First-principles data

| formula | symmetry | method | dn_avg/dP [10⁻³ per GPa] | largest stress-optical coefficient [per TPa] | largest longitudinal-mode acousto-optic figure of merit [10⁻¹⁵ s³/kg] | largest Brillouin scattering figure of merit n⁷p²/ρv [10⁻⁹ m² s/kg] |
|---|---|---|---|---|---|---|
| Hf2TiO6 | Pbcn | r2SCAN+rVV10 | 1.62 | 12.48 | 1.67 | 52.0 |
| Cu2MgSiTe4 | I-42m | r2SCAN+rVV10 | -7.65 | 57.5 | 44.77 | 92.5 |
| SrYScO4 | Pnma | r2SCAN+rVV10 | 1.92 | 1.64 | 0.61 | 26.3 |
| MgZn3O4 | Pm-3m | r2SCAN+rVV10 | -2.89 | 3.50 | 1.78 | 48.3 |
| CaGe3Se4 | R3m | r2SCAN+rVV10 | 162.52 | 399.46 | 2463.53 | 104741 |